First-principles data

crystal  symmetry  case  theory  surface formation energy [J/m2]
rock-salt AgCl  Fm-3m  (001) surface, 22.2 Å film  MACE-MPA-0 (machine-learned potential)  0.14